Computed values

Calculations on MgSc2Y (Immm, no. 71) with r2SCAN yield a mean Bader basin volume (Y) of 23.5 Å³, a mean Bader basin volume (Sc) of 24.3 Å³ and a mean Bader basin volume (Mg) of 31.1 Å³.
Calculations on TlMgLa (P-62m, no. 189) with r2SCAN yield a mean Bader basin volume (La) of 26.5 Å³, a mean Bader basin volume (Mg) of 10.9 Å³ and a mean Bader basin volume (Tl) of 48.5 Å³.
Calculations on SnH6C2OSF2 (P-1, no. 2) with r²SCAN+rVV10 yield a mean Bader basin volume (Sn) of 27.0 Å³, a mean Bader basin volume (H) of 6.0 Å³, a mean Bader basin volume (C) of 11.3 Å³, a mean Bader basin volume (O) of 15.9 Å³, a mean Bader basin volume (S) of 15.3 Å³ and a mean Bader basin volume (F) of 15.2 Å³.
With r2SCAN, we obtain for C40 niobium digermanide a mean Bader basin volume (Nb) of 14.6 Å³ and a mean Bader basin volume (Ge) of 16.9 Å³.
Calculations on AuCu2Ti (F-43m, no. 216) with r2SCAN yield a mean Bader basin volume (Ti) of 9.7 Å³, a mean Bader basin volume (Cu) of 13.1 Å³ and a mean Bader basin volume (Au) of 20.9 Å³.
With r2SCAN, we obtain for karrooite (magnesium dititanate) (Cmcm, no. 63) a mean Bader basin volume (Mg) of 4.7 Å³, a mean Bader basin volume (Ti) of 7.0 Å³ and a mean Bader basin volume (O) of 14.4 Å³.
With r2SCAN, we obtain for In4Ir2Y3 (P-6, no. 174) a mean Bader basin volume (Y) of 16.0 Å³, a mean Bader basin volume (Ir) of 27.8 Å³ and a mean Bader basin volume (In) of 24.8 Å³.
With r2SCAN, we obtain for La2ReOs2B5 (C2) a mean Bader basin volume (La) of 21.5 Å³, a mean Bader basin volume (Re) of 20.3 Å³, a mean Bader basin volume (Os) of 18.2 Å³ and a mean Bader basin volume (B) of 9.5 Å³.